| formula | case | theory | remark | ¹⁷O NMR quadrupolar coupling parameter C_Q [MHz] |
|---|---|---|---|---|
| InGaZnO$_4$ (amorphous, low density, 4.75 g/cm³) | O atom (bonded to 1 In, 1 Ga and 1 Zn; to 2 In, 1 Ga and 1 Zn without the defect; 2.79 Å from the defect) at an O vacancy holding one H (charge -1; as H on metal; the missing O was bonded to 3 In; nearest metals In at 1.6 Å, In at 1.9 Å, In at 2.1 Å, Zn at 3.0 Å and Zn at 3.3 Å) | LAK on r2SCAN geometries | such values missed their lab check; a learned potential made the glass; it may ionize in a larger cell; metals trap two of the electrons, and in HSE06 such forms are almost never as stable as charge +1 | 4.04 |